Computed values

D022 tantalum trialuminide, Mn_Ta, substitution level 1/9 by r²SCAN → density of states within about 0.4 eV of the Fermi level 0.185 states/eV per atom, spin polarisation near the Fermi level -0.77 %, net spin moment of the cell 2.481 μB, largest spin moment on one atom 3.006 μB